DFT results

With LDA, we obtain for InGaSeTe (No. 156) (remark: doubtful: the gap is so narrow that the bands may be inverted) a reciprocal of the direction-averaged inverse hole effective mass of 0.083 mₑ. Calculations on BaSrCd2As4O14 (No. 1) with PBE (remark: doubtful) yield a reciprocal of the direction-averaged inverse hole effective mass of 2.483 mₑ. Calculations on SrBiSbO6 (No. 149) with PBEsol yield a reciprocal of the direction-averaged inverse hole effective mass of 3.771 mₑ, a Voigt–Reuss–Hill shear modulus of 40.87 GPa, a Hill-averaged Young's modulus of 106.1 GPa, a maximum zone-centre phonon frequency ω_max of the modelled cell of 617.9 cm^-1, an excess enthalpy over a mechanical mixture of P-31m SrSb2O6 and P-31m SrBi2O6 of 3.189 meV per atom and a Poisson's ratio νH in the Hill approximation of 0.298. Calculations on ZrSiO4 (No. 3) with PBE (remark: doubtful) yield a reciprocal of the direction-averaged inverse hole effective mass of 2.905 mₑ. With PBE+D3(BJ), we obtain for Zn4Si3GeN8 (No. 1) a reciprocal of the direction-averaged inverse hole effective mass of 1.600 mₑ. Calculations on a two-dimensional crystal of Bi2Sb2S3Te2Se (No. 8) (2L) with RPBE+D3 (remark: doubtful) yield a reciprocal of the direction-averaged inverse hole effective mass of 0.537 mₑ. With optB88-vdW, we obtain for β-ZrNI a reciprocal of the direction-averaged inverse hole effective mass of 0.706 mₑ. With r2SCAN, we obtain for Tl3AsSe2S (Cm) a reciprocal of the direction-averaged inverse hole effective mass of 0.444 mₑ and an excess enthalpy over a mechanical mixture of R3m Tl3AsSe3 and R3m Tl3AsS3 of 1.817 meV per atom.